With r2SCAN ΔSCF on r2SCAN+rVV10 geometries, we obtain for an N atom (bonded to 2 C and Sn, and to Si of the surface) of intact adsorbed Sn(NMe2)4 on (101)-oriented α-cristobalite SiO2 with 4.9 × 10¹⁴ surface F atoms/cm² (surface coverage 0.61 nm⁻²) (remark: not checked against measurements) a nitrogen 1s binding energy minus that of nitrogen bonded to 2 carbon atoms and one tin atom in gaseous Sn(NMe2)4 of 1.99 eV, an initial-state N 1s CLS (ref.: N bonded to 2 C and Sn in gas-phase Sn(NMe2)4) of 2.79 eV and a ΔEFS(N 1s) relative to N bonded to 2 C and Sn in gaseous Sn(NMe2)4 of -0.80 eV. Calculations on a Br atom (bonded to Hf of the surface; accepting 2 H bonds from O) of reacted HBr (split into Br (on Hf) and H (on O)) on hydroxylated (-111) facet of m-HfO2 bearing 2.3 terminal and 2.3 bridging OH groups plus 2.3 adsorbed H2O per nm² (surface coverage 0.76 nm⁻²) with r2SCAN+rVV10 (remark: other products may be lower) yield a distance from adsorbate Br to the bonded surface Hf atom of 2.79 Å, a length of the shortest hydrogen bond accepted from O (H to acceptor) of 2.45 Å and a height along the surface normal, measured from the adsorbate-free slab's topmost heavy atom of 0.8 Å.